Formula	System	Method	Remark	Shift of the top interface's electron barrier from the stoichiometric interface's [eV]
(0001)-oriented wurtzite Al<sub>0.67</sub>Sc<sub>0.33</sub>N between short-circuited titanium-terminated TiN(111) electrodes	8 cation planes thick, ordered alloy with zigzag chains of the rarer cation, rock-salt TiN strained to fit the film, abrupt single-domain model, with Al in place of all the outermost cations at its top interface, polarized away from the top interface	RPBE on r2SCAN+rVV10 geometries	not checked against measurements; the electrode is strained by up to 5.6%	-0.04
MFM capacitor at 0 V (ferroelectric: Pca21 Hf<sub>0.5</sub>Zr<sub>0.5</sub>O<sub>2</sub> (111), both electrodes: Rh (111))	6 cation planes thick, ordered alloy, fcc Rh strained to fit the film, abrupt single-domain model, polarization counted from cubic fluorite, with 1/2 O removed for each outermost cation at its top interface, polarized toward the top interface	RPBE on r2SCAN+rVV10 geometries	not checked against measurements	-0.25
Mo(110)/wz-Al<sub>0.67</sub>Sc<sub>0.33</sub>N(0001)/Mo(110) heterostructure under short-circuit conditions	8 cation planes thick, ordered alloy with zigzag chains of the rarer cation, bcc Mo strained to fit the film, abrupt single-domain model, with 1/3 N added for each outermost cation at its top interface, polarized away from the top interface	r2SCAN+rVV10	not checked against measurements; an electrode reconstructed	0.12
short-circuited Mo(110)/Pca2_1-ZrO<sub>2</sub>(001)/Mo(110) heterostructure	8 cation planes thick, bcc Mo strained to fit the film, abrupt single-domain model, polarization counted from cubic fluorite, with 1/2 O removed and 1/2 N added for each outermost cation at its top interface, polarized away from the top interface	PBEsol on r2SCAN+rVV10 geometries	not checked against measurements	-0.12
a shorted capacitor of polar (Pca21) Hf0.5Zr0.5O2 (111) between Ru(0001) electrodes	6 cation planes thick, ordered alloy, hcp Ru strained to fit the film, abrupt single-domain model, polarization counted from cubic fluorite, with Hf in place of all the outermost cations at its top interface, polarized away from the top interface	r2SCAN+rVV10	not checked against measurements	-0.06
MFM capacitor at 0 V (ferroelectric: Pca21 Hf<sub>0.5</sub>Zr<sub>0.5</sub>O<sub>2</sub> (111), both electrodes: Pt (111))	6 cation planes thick, ordered alloy, fcc Pt strained to fit the film, abrupt single-domain model, polarization counted from cubic fluorite, with W in place of all the outermost cations and 1 O added for each outermost cation at its top interface, polarized toward the top interface	LDA on r2SCAN+rVV10 geometries	not checked against measurements; an electrode reconstructed; the film became distorted at an interface; an electrode reconstructed in the reference capacitor	-0.47
short-circuited W(110)/Pca2_1-Hf<sub>0.5</sub>Zr<sub>0.5</sub>O<sub>2</sub>(001)/W(110) heterostructure	8 cation planes thick, ordered alloy, bcc W strained to fit the film, abrupt single-domain model, polarization counted from cubic fluorite, with Ti in place of all the outermost cations at its top interface, polarized away from the top interface	RPBE on r2SCAN+rVV10 geometries	not checked against measurements	0.26
short-circuited Ru(0001)/Pca2_1-HfO<sub>2</sub>(111)/Ru(0001) heterostructure	6 cation planes thick, hcp Ru strained to fit the film, abrupt single-domain model, polarization counted from cubic fluorite, with 1/2 O removed for each outermost cation at its top interface, polarized toward the top interface	LDA on r2SCAN+rVV10 geometries	not checked against measurements	-0.44